Calculated properties

Sr2Ag4In3Ga (space group P-4m2)
functional: r²SCAN
Ag 4d electron count per atom (filled states): 9.8
Ag 4d-band center vs. EF (occupied states): -5.11 eV
In 5s electron count per atom (filled states): 1.5
In 5s-band center vs. EF (occupied states): -5.55 eV
In 5p electron count per atom (filled states): 2.6
In 5p-band center vs. EF (occupied states): -2.18 eV

C16H11ClN2O4 (space group P-1)
functional: r²SCAN+rVV10
N 2p electron count per atom (filled states): 2.7
DOS-weighted average of E − E_VBM over occupied N 2p states: -5.31 eV
Cl 3p electron count per atom (filled states): 5.0
DOS-weighted average of E − E_VBM over occupied Cl 3p states: -2.81 eV

Y8Ge3AsS4 (space group R-3m)
functional: r²SCAN
Y 4d electron count per atom (filled states): 2.0
Ge 4s electron count per atom (filled states): 1.3
Ge 4s-band center vs. EF (occupied states): -8.16 eV
Ge 4p electron count per atom (filled states): 3.2
Ge 4p-band center vs. EF (occupied states): -1.67 eV
As 4s electron count per atom (filled states): 1.5

C9H11BrN2O4 (space group P21)
functional: r²SCAN+rVV10
C 2p electron count per atom (filled states): 2.7
DOS-weighted average of E − E_VBM over occupied C 2p states: -4.33 eV
H 1s electron count per atom (filled states): 0.6
DOS-weighted average of E − E_VBM over occupied H 1s states: -5.51 eV
O 2p electron count per atom (filled states): 4.5
DOS-weighted average of E − E_VBM over occupied O 2p states: -3.28 eV

La4Rh2Zn5 (space group P2/m)
functional: r²SCAN
La 5d electron count per atom (filled states): 2.5
La 5d-band center vs. EF (occupied states): -2.02 eV
La 4f electron count per atom (filled states): 0.2
La 4f-band center vs. EF (occupied states): -1.69 eV
Rh 4d electron count per atom (filled states): 8.4
Rh 4d-band center vs. EF (occupied states): -2.53 eV

Bi2SnSe4 (space group Cmcm)
functional: r²SCAN+rVV10
Bi 6s electron count per atom (filled states): 2.0
DOS-weighted average of E − E_VBM over occupied Bi 6s states: -10.36 eV
Bi 6p electron count per atom (filled states): 2.3
Sn 5s electron count per atom (filled states): 1.9
DOS-weighted average of E − E_VBM over occupied Sn 5s states: -5.59 eV
Sn 5p electron count per atom (filled states): 1.7

LaPtAl4 (space group Cmcm)
functional: r²SCAN
La 5d electron count per atom (filled states): 2.5
La 5d-band center vs. EF (occupied states): -2.48 eV
La 4f electron count per atom (filled states): 0.2
La 4f-band center vs. EF (occupied states): -1.56 eV
Pt 5d electron count per atom (filled states): 9.0
Pt 5d-band center vs. EF (occupied states): -4.63 eV

Au8InGe2 (space group C2/m)
functional: r²SCAN
Au 5d electron count per atom (filled states): 9.7
Au 5d-band center vs. EF (occupied states): -4.64 eV
In 5s electron count per atom (filled states): 1.3
In 5s-band center vs. EF (occupied states): -6.17 eV
In 5p electron count per atom (filled states): 2.3
In 5p-band center vs. EF (occupied states): -4.41 eV

Zr3Zn2Ga4 (space group C2/m)
functional: r²SCAN
Zr 4d electron count per atom (filled states): 3.3
Zr 4d-band center vs. EF (occupied states): -2.28 eV
Zn 3d electron count per atom (filled states): 9.9
Zn 3d-band center vs. EF (occupied states): -7.94 eV
Ga 4s electron count per atom (filled states): 1.1
Ga 4s-band center vs. EF (occupied states): -7.57 eV

ScNbRh6 (space group Fm-3m)
functional: r²SCAN
Sc 3d electron count per atom (filled states): 1.8
Sc 3d-band center vs. EF (occupied states): -2.56 eV
Nb 4d electron count per atom (filled states): 4.0
Nb 4d-band center vs. EF (occupied states): -2.93 eV
Rh 4d electron count per atom (filled states): 8.2
Rh 4d-band center vs. EF (occupied states): -2.70 eV

K3Ce2USe6 (space group C2/m)
functional: r²SCAN+rVV10
K 3p electron count per atom (filled states): 6.0
DOS-weighted average of E − E_VBM over occupied K 3p states: -14.82 eV
Ce 5d electron count per atom (filled states): 1.7
Ce 4f electron count per atom (filled states): 1.2
DOS-weighted average of E − E_VBM over occupied Ce 4f states: -0.64 eV
U 6d electron count per atom (filled states): 1.9

C26H36Cd2N2S6 (space group P-1)
functional: r²SCAN+rVV10
C 2p electron count per atom (filled states): 2.9
DOS-weighted average of E − E_VBM over occupied C 2p states: -5.95 eV
S 3p electron count per atom (filled states): 4.6
DOS-weighted average of E − E_VBM over occupied S 3p states: -2.38 eV

PtGa5 (space group I4/mcm)
functional: r²SCAN
Pt 5d electron count per atom (filled states): 8.8
Pt 5d-band center vs. EF (occupied states): -4.69 eV
Ga 4s electron count per atom (filled states): 1.1
Ga 4s-band center vs. EF (occupied states): -6.31 eV
Ga 4p electron count per atom (filled states): 2.0
Ga 4p-band center vs. EF (occupied states): -4.39 eV

LaTa4O12 (space group Im-3m)
functional: r²SCAN
O 2p electron count per atom (filled states): 4.8
O 2p-band center vs. EF (occupied states): -2.40 eV

CuMnFeTe4 (space group P4122)
functional: r²SCAN
Cu 3d electron count per atom (filled states): 9.8
Cu 3d-band center vs. EF (occupied states): -2.78 eV
Mn 3d electron count per atom (filled states): 5.5
Mn 3d-band center vs. EF (occupied states): -3.48 eV
Fe 3d electron count per atom (filled states): 6.6
Fe 3d-band center vs. EF (occupied states): -2.95 eV

Mg2Au2Zn (space group Immm)
functional: r²SCAN
Au 5d electron count per atom (filled states): 9.8
Au 5d-band center vs. EF (occupied states): -5.26 eV
Zn 3d electron count per atom (filled states): 10
Zn 3d-band center vs. EF (occupied states): -7.66 eV

Cs2SiS3 (space group C2/m)
functional: r²SCAN+rVV10
Cs 5p electron count per atom (filled states): 6.0
DOS-weighted average of E − E_VBM over occupied Cs 5p states: -7.52 eV
Si 3p electron count per atom (filled states): 2.2
S 3p electron count per atom (filled states): 4.9
DOS-weighted average of E − E_VBM over occupied S 3p states: -1.62 eV

Mg4In3Ga3 (space group I-43d)
functional: r²SCAN
Ga 4p electron count per atom (filled states): 2.7
Ga 4p-band center vs. EF (occupied states): -3.21 eV

La2SiTe (space group P63/mmc)
functional: r²SCAN+rVV10
La 5d electron count per atom (filled states): 1.9
La 4f electron count per atom (filled states): 0.1
La 4f-band center vs. EF (occupied states): -1.16 eV
Si 3p electron count per atom (filled states): 3.2
Si 3p-band center vs. EF (occupied states): -0.77 eV
Te 5s electron count per atom (filled states): 1.7

CaLaRh2Al4 (space group Amm2)
functional: r²SCAN
Al 3p electron count per atom (filled states): 2.2
Al 3p-band center vs. EF (occupied states): -2.76 eV

Rb3Ce2PuTe6 (space group C2/m)
functional: r²SCAN+rVV10
Rb 4p electron count per atom (filled states): 6.0
DOS-weighted average of E − E_VBM over occupied Rb 4p states: -11.59 eV
Ce 5d electron count per atom (filled states): 1.8
Ce 4f electron count per atom (filled states): 1.2
DOS-weighted average of E − E_VBM over occupied Ce 4f states: -0.16 eV
Pu 6d electron count per atom (filled states): 2.1

KCa4(BO3)3 (space group Ama2)
functional: r²SCAN
K 3p electron count per atom (filled states): 5.9
DOS-weighted average of E − E_VBM over occupied K 3p states: -12.27 eV
B 2p electron count per atom (filled states): 1.0
DOS-weighted average of E − E_VBM over occupied B 2p states: -4.08 eV
O 2p electron count per atom (filled states): 5.1
DOS-weighted average of E − E_VBM over occupied O 2p states: -2.42 eV

Sr2RhPt3As4 (space group P-4m2)
functional: r²SCAN
As 4p electron count per atom (filled states): 3.7
As 4p-band center vs. EF (occupied states): -4.27 eV

MgSnSiO5 (space group C2/c)
functional: r²SCAN
O 2p electron count per atom (filled states): 5.2
DOS-weighted average of E − E_VBM over occupied O 2p states: -2.65 eV

K2AuInI6 (space group R3)
functional: r²SCAN+rVV10
K 3p electron count per atom (filled states): 6.0
DOS-weighted average of E − E_VBM over occupied K 3p states: -13.18 eV
Au 5d electron count per atom (filled states): 9.8
DOS-weighted average of E − E_VBM over occupied Au 5d states: -2.55 eV
In 5s electron count per atom (filled states): 1.1
DOS-weighted average of E − E_VBM over occupied In 5s states: -5.69 eV

LuAc2SbO7 (space group Imma)
functional: r²SCAN
O 2p electron count per atom (filled states): 4.9
DOS-weighted average of E − E_VBM over occupied O 2p states: -2.20 eV

Ba2LaRh4Sb3 (space group P-4m2)
functional: r²SCAN
Ba 5p electron count per atom (filled states): 5.9
Ba 5p-band center vs. EF (occupied states): -13.57 eV
La 5d electron count per atom (filled states): 2.4
La 5d-band center vs. EF (occupied states): -2.72 eV
La 4f electron count per atom (filled states): 0.3
La 4f-band center vs. EF (occupied states): -1.93 eV

cesium lanthanum double tungstate (CsLaW2O8) (space group C2/c)
functional: r²SCAN
Cs 5p electron count per atom (filled states): 5.9
DOS-weighted average of E − E_VBM over occupied Cs 5p states: -5.57 eV
La 5d electron count per atom (filled states): 1.1
DOS-weighted average of E − E_VBM over occupied La 5d states: -2.54 eV
La 4f electron count per atom (filled states): 0.2
DOS-weighted average of E − E_VBM over occupied La 4f states: -1.57 eV

CaYAgS3 (space group C2/m)
functional: r²SCAN
Ag 4d electron count per atom (filled states): 9.8
DOS-weighted average of E − E_VBM over occupied Ag 4d states: -3.76 eV
Y 4d electron count per atom (filled states): 1.8
S 3p electron count per atom (filled states): 5.0
DOS-weighted average of E − E_VBM over occupied S 3p states: -2.91 eV

La6Ag5Sb (space group Immm)
functional: r²SCAN
Sb 5s electron count per atom (filled states): 1.5
Sb 5s-band center vs. EF (occupied states): -9.48 eV
Sb 5p electron count per atom (filled states): 3.6
Sb 5p-band center vs. EF (occupied states): -2.67 eV

AgInZrBr6 (space group P-31c)
functional: r²SCAN+rVV10
Ag 4d electron count per atom (filled states): 9.9
DOS-weighted average of E − E_VBM over occupied Ag 4d states: -2.50 eV
In 5s electron count per atom (filled states): 1.9
DOS-weighted average of E − E_VBM over occupied In 5s states: -2.49 eV
In 5p electron count per atom (filled states): 0.8
Zr 4d electron count per atom (filled states): 2.5

C14H12CdO7 (space group Ima2)
functional: r²SCAN+rVV10
Cd 4d electron count per atom (filled states): 10
DOS-weighted average of E − E_VBM over occupied Cd 4d states: -6.45 eV
H 1s electron count per atom (filled states): 0.6
DOS-weighted average of E − E_VBM over occupied H 1s states: -6.10 eV
C 2p electron count per atom (filled states): 2.7
DOS-weighted average of E − E_VBM over occupied C 2p states: -4.75 eV